Simulation summary

DFT (PBEsol) run on hexagonal LaPdP (#194) finished: λ⟨ω²⟩ = 65 meV², logarithmic average phonon frequency ω_log = 13.9 meV
DFT (PBEsol) run on PdAs2 (Pa-3) finished: λ⟨ω²⟩ = 50 meV², logarithmic average phonon frequency ω_log = 16.8 meV
DFT (r2SCAN) run on Ca3Hg2 (P4/mbm) finished: λ⟨ω²⟩ = 37 meV², r2SCAN logarithmically averaged phonon energy ħω_log = 7.0 meV
DFT (PBEsol) run on hexagonal ScRuGe (#189) finished: λ⟨ω²⟩ = 124 meV², logarithmic average phonon frequency ω_log = 15.4 meV
DFT (PBEsol) run on beta′-AgZn finished: λ⟨ω²⟩ = 56 meV², logarithmic average phonon frequency ω_log = 9.1 meV
DFT (PBEsol) run on orthorhombic lutetium tritelluride (LuTe3) (#63) finished: λ⟨ω²⟩ = 61 meV², logarithmic average phonon frequency ω_log = 11.9 meV
DFT (PBEsol) run on Ni3Sn-type lanthanum trialuminide (#194) finished: λ⟨ω²⟩ = 177 meV², logarithmic average phonon frequency ω_log = 21.0 meV
DFT (PBEsol) run on Sr3Al2Ge2 (Immm) finished: λ⟨ω²⟩ = 83 meV², logarithmic average phonon frequency ω_log = 15.3 meV